Computed values

## Ag<sub>5</sub>InF<sub>8</sub> (space group #82)
DFT (r2SCAN) results
E(VB) − E(VB−1): 0.40 eV